{"compound": "wurtzite GaN", "space_group": "P63mc", "system": "F on N's site next to Zn on Ga's site, charge 0, spin 1/2, about C1 symmetry, nucleus: Ga with 4 N at 1.94 to 1.95 Å, 3.16 Å from the atom with the most spin", "method": "HSE06", "remark": "this charge is never the stable one; the isotropic part lacks core polarization", "A_iso(⁶⁹Ga) [MHz]": 76.5, "dipolar hyperfine coupling T(⁶⁹Ga) (A∥ = A_iso + 2T) [MHz]": 3.22}
{"compound": "β-Ga2O3", "space_group": "#12", "system": "magnesium dopant on a gallium site complexed with a zinc dopant on a gallium site, charge -1, spin 1/2, on the Ga site with 4 O at a mean 1.84 Å and the Ga site with 6 O at a mean 2.00 Å, about C1 symmetry, nucleus: Ga with 4 O at 1.81 to 1.88 Å, 1.88 Å from the atom with the most spin", "method": "r2SCAN on HSE06 geometries", "remark": "the isotropic part lacks core polarization; in a test radical the isotropic part was over 25% off the all-electron value", "A_iso(⁶⁹Ga) [MHz]": -77.7, "dipolar hyperfine coupling T(⁶⁹Ga) (A∥ = A_iso + 2T) [MHz]": -1.50}